Computed values

According to LDA, Sc₃InN₄ (#65) has a mean atomic volume of 11.2 A^3/atom.

According to PET-OMat-S (machine-learned potential), the cubic strontium dichloride (111) surface (8.0 Å thin film) has a surface energy γ of 0.17 J m-2.

At the r2SCAN level, the AlInN₂ (112̄0) surface (#166) (9.2 Å thin film) shows an ionization potential (IP) of 4.50 eV.

At the PBEsol level, NbSiC₂ (#160) shows a heat of formation of 0.13 eV per atom.

At the HSE06@PBE level, BaSrHf2O6 (I-42m) shows a calculated band gap of 5.73 eV.

According to PBE+D3(BJ), a two-dimensional crystal of orthorhombic tungsten(IV) telluride (layer number N = 1) has an electronic density of states near the Fermi level (within about 0.2 eV) of 0.169 states/eV per atom.

At the PBE0@PBE level, the half-Heusler lithium zinc phosphide (110) surface (14.2 Å thin film) shows a calculated minimum direct band gap of 2.813 eV.

According to PET-OMAD-S (machine-learned potential), BaMg₂N₂ (#10) has a mean atomic volume of 18.0 A^3/atom.